SnZrSrBaO6 (I4/mmm) / rigid-ion Morse (force field) / average volume per atom: 14.2 A^3/atom
CdI2-type SnSe2, In-for-Sn substitution, substituted fraction x = 1/9 / HSE06 / total spin moment m_s of the cell: 1 Bohr magnetons / maximum site-projected spin moment: 0.064 Bohr magnetons
R-phase FeBiO3, neutral F interstitial, 30-atom host supercell / PBE0 / calculated max. energy gap near E_F: 1.931 eV / calculated HOMO-LUMO gap: 1.931 eV / total spin moment m_s of the cell: 1 Bohr magnetons / maximum site-projected spin moment: 4.156 Bohr magnetons
Pb2CGe (P-4m2), P-for-Ge substitution, dopant: P, 25% / WC / electronic density of states near the Fermi level (within about 0.4 eV): 0.280 states/eV per atom
4H-SnS2 (P63mc), 2D form, 3 layers thick / HSE06 / E_vac − E_CBM: 5.06 eV; vs expt.: SnS2 (P-3m1): electron affinity 4.16 eV (single crystal, 300 K, slight surface contamination, possible band bending, XPS and IPES)
InRh4Hf2Li (R-3m), neutral Rh vacancy (next to 4 Hf, 1 In, 3 Li and 6 Rh), 32-atom supercell, elemental reference states / RPBE (remark: doubtful: it includes the strain energy of another functional's geometry) / ΔE_f: 2.22 eV
GaIn4As2Sb3 (11-20) (R3m), thickness t = 4.5 Å / revPBE+D3(BJ) (remark: doubtful: it includes the strain energy of another functional's geometry) / surface energy γ: 0.51 J/m²
WZnO4 (F-43m), vanadium-for-W substitution, dopant: V, 12.5% / PBEsol / total spin moment m_s of the cell: 1 Bohr magnetons / maximum site-projected spin moment: 0.199 Bohr magnetons
RuGeS (Pmn21), (100) surface, 5.9 Å film / PBE / E_vac − E_CBM: 4.48 eV
CaF2-type CoSi2 / LDA / electronic density of states near the Fermi level (within about 0.4 eV): 0.351 states/eV per atom
Ti2TaHfO8 (C2/m) / PBEsol / formation energy: -3.17 eV atom⁻¹
Si4CGe3 (P1) / LDA / electronic density of states near the Fermi level (within about 0.4 eV): 0.105 states/eV per atom